Simulation summary

According to DD-PBE0 + transition-state theory with r2SCAN prefactors, hydrogen interstitial defect in a-In-Si-O, In/Si = 5/1 (155-atom model no. 4) (remark: a learned potential made the glass; the activation energy is too high, to judge by measurements on In-Ga-Zn oxides) has an activation energy of diffusion for the defect in the +1 charge state, 100–400 °C of 1.35 eV and a log10 of the diffusion prefactor in cm²/s (charge +1, 100 to 400 °C) of -1.1.
At the r2SCAN + transition-state theory level, hydrogen interstitial defect in a-In-Sn-O, In/Sn = 9/1 (mean value over samples) (remark: a learned potential made the glass; the activation energy is too high, to judge by measurements on In-Ga-Zn oxides) shows an activation energy of diffusion for the defect in the +1 charge state, 100–400 °C of 1.17 eV.
At the HSE06 + transition-state theory with r2SCAN prefactors level, V_O in a-InGaZnO4 (cooling rate 270 K/ps) (168-atom model no. 8) (remark: a learned potential made the glass; not checked against measurements; corrected for the glass's own relaxation) shows an activation energy of diffusion for the defect in the +2 charge state, 100–400 °C of 1.13 eV.